DFT results

We ran PBEsol, with the gap widened to HSE06's on BeZn₂HgSe₄ (I4̄2m) (carriers: electrons) and found that its high-frequency dielectric constant with the band gap corrected to the HSE06 value is 6.8 and its total (electronic + ionic) dielectric constant with the gap shifted to that of HSE06 is 11.0. We ran DFT-r2SCAN on ScFePt2 (P4/mmm) and found that its modulus of rigidity is 75 GPa and its Young's modulus E is 196 GPa. We ran DFT-r2SCAN on aluminum orthoborate (AlBO₃) (P6₃22) (temperature: 300) and found that its largest eigenvalue of κ_lat (r2SCAN, phonon BTE, T = 300 K) is 31.04 W/(m K), its directionally averaged lattice thermal conductivity κl at 300 K for a monoisotopic composition (Peierls–Boltzmann equation, r2SCAN) is 30.52 W/(m K), its fractional four-phonon contribution to the inverse lifetime of heat-carrying phonons at 300 K from Boltzmann transport theory at the r2SCAN level is 3.0 %, its phonon MFP at 50% of cumulative κL at 300 K from the Boltzmann transport equation with r2SCAN is 34.6 nm, its κph,a (300 K, r2SCAN BTE) is 29.65 W/(m K) and its lattice thermal conductivity along the b axis at 300 K (BTE, r2SCAN) is 29.65 W/(m K). We ran optB86b-vdW on RuOsTe2S2 (Pc) and found that its volume is 18.6 Å³/atom.